Simulation summary

DFT (PBEsol) run on α-quartz GeO2 [P3121], +2.25% shear strain between [1-100] and [11-20] finished: total (electronic + ionic) dielectric constant = 6.4; vs experimental value: unstrained GeO2 (phase not stated): static permittivity 7.44 (in the basal plane, 298 K, infrared)
DFT (PBEsol) run on MgGa2GeN4 [I-42m, no. 121] finished: total (electronic + ionic) dielectric constant = 9.9
DFT (r2SCAN) run on LaLuNb2S8 [I-4] (remark: doubtful) finished: total (electronic + ionic) dielectric constant = 24.2
DFT (PBEsol) run on Cd2Sc3InO8 [R-3m, no. 166], -3.6% equibiaxial strain in (0001) finished: total (electronic + ionic) dielectric constant = 13.8
DFT (r2SCAN) run on Mg2Ge2As3P [C2, no. 5] finished: total (electronic + ionic) dielectric constant = 11.7
DFT (PBEsol) run on Ac4SeS3Br4 [I-42m, no. 121] finished: total (electronic + ionic) dielectric constant = 12.6
DFT (PBEsol) run on Al2SnSe [I-42d, no. 122], +1% equibiaxial strain in (110) (remark: doubtful) finished: total (electronic + ionic) dielectric constant = 16.9
r²SCAN+D3(BJ) run on LiIrSe2 [R-3m, no. 166] (remark: doubtful) finished: total (electronic + ionic) dielectric constant = 27.8